Q: What does TM give for Ir$_7$Co (Fm$\bar{3}$m, #225)?
A: The energy of formation is 0.02 eV/atom.

Q: What does PBEsol give for Sn$_2$Ge$_2$S$_3$Se (Cm, #8) (+1% biaxial strain parallel to (001))?
A: The lowest optical phonon at the zone centre (negative if imaginary) is 53.54 cm⁻¹.

Task: estimate the mBEEF result for Zn$_5$MgO$_6$ (P$\bar{3}$m1, #164) (+0.5% strain applied along the [0001] axis) (remark: doubtful: the cell may not be fully relaxed).
Answer: energy relative to the unstrained cell 0.380 meV/atom and uniaxial stress, positive in tension 0.896 GPa

Q: What does PBEsol give for EuGe2-type barium disilicide (-1.5% biaxial strain parallel to (0001))?
A: The resistivity from phonons at 300 K (in the basal plane) is 22.13 μΩ cm, the resistivity from phonons at 300 K (along c) is 38.05 μΩ cm, the electron-phonon coupling constant λ is 0.375 and the electrons' mean free path at 300 K is 8.620 nm.

Task: estimate the PBEsol result for Zr$_3$C (Immm, #71) (remark: without LO-TO splitting).
Answer: top optical phonon 584 cm-1

Q: What does WC give for NiAgP (F$\bar{4}$3m, #216)?
A: The volume is 14.7 Å³/atom.

Q: What does PET-OMAD-S (machine-learned potential) give for InAuZr (P$\bar{6}$m2, #187)?
A: The elastic constant C44 is 50.92 GPa, the highest zone-centre vibration of the computed cell is 195.0 cm⁻¹, the Poisson's ratio (Hill average) is 0.307, the longitudinal speed of sound in a polycrystal is 4.085 km/s, the transverse speed of sound in a polycrystal is 2.154 km/s and the elastic Debye temperature is 265.2 K.

Task: estimate the HSE06 result for Bi$_2$CdZn$_3$P$_2$N$_8$ (P1, #1) (fixed Zn$_3$CdIn$_2$P$_2$N$_8$ cell).
Answer: theoretical smallest direct gap 2.543 eV